First-principles data

| crystal | space group | theory | magnetic moment [μB/atom] |
|---|---|---|---|
| Ti2Pt6B | Fm-3m | PBEsol+SOC | 0.25 |
| Co$_4$CdMg$_2$O$_7$ | #160 | SOGGA | 0.85 |